DFT results

With HSE, we obtain for V_O with added N near the a-HfO2/a-SiO2 interface (model 2) (0.3 Å from interface 1 on the amorphous HfO2 side) (remark: one site in one model; this method missed its lab check) an isotropic N-14 hyperfine coupling constant of the atom with the largest spin density, charge state 0 of 27.2 MHz.
With HSE, we obtain for aluminum vacancy near the interface of (0001)-oriented Al0.25Ga0.75N with Al2O3 (4.1 Å deep in Al0.25Ga0.75N from interface 2, the N-polar (000-1) face of Al0.25Ga0.75N in contact with Al2O3, 4-fold N coordinated) (remark: one site in one model; the defect moves or rebonds away from this site; this method missed its lab check) an isotropic N-14 hyperfine coupling constant of the atom with the largest spin density, charge state +4 of 33.8 MHz.